crystal  system  theory  remark  result
low-cristobalite SiO2(101) carrying 4.9 single silanol (≡Si–OH) sites per nm²  etch step (*O)2SiF2 + SF4(g) → (*O)SiF3 + *OSF3 (SF4 breaking the Si-O back bond; once the site has reacted with 1 HF), 1.63 nm² supercell  r2SCAN+rVV10  charges from the smooth valence density  Σq_Bader (gas-derived atoms, products adsorbed) -0.30 e
clean GaP(110) surface  reaction PH3(g) → PH2* + H* (dissociative adsorption; PH2 goes to the Ga atom and H to the P atom) at two bonded surface atoms (bare Ga and bare P), 1.25 nm² surface cell  r2SCAN+rVV10  charges from the smooth valence density  total Bader charge of the atoms that came from the gas (at the transition state) -0.08 e; total Bader charge of the atoms that came from the gas (with the products adsorbed) -0.68 e
β-Si3N4(0001) with 6.0 F and 6.0 NH per nm²  etch step (*N)2(*NH)SiF + H2O(g) → (*N)2SiF(OH)···*NH2 (H2O adding across the Si-N back bond (to *NH)), 1.50 nm² cell  r2SCAN+rVV10  charges from the smooth valence density  q_Bader(TS) summed over the atoms from the gas -0.12 e; Σq_Bader (gas-derived atoms, products adsorbed) -0.27 e
clean InP(110)  reaction SiH4(g) → SiH3* + H* (dissociative adsorption; SiH3 goes to the P atom and H to the In atom) at two top atoms that surface each other across a trough (bare In and bare P), 1.47 nm² cell  r2SCAN+rVV10  charges from the smooth valence density  total Bader charge of the atoms that came from the gas (at the transition state) 0.11 e; total Bader charge of the atoms that came from the gas (with the products adsorbed) 0.22 e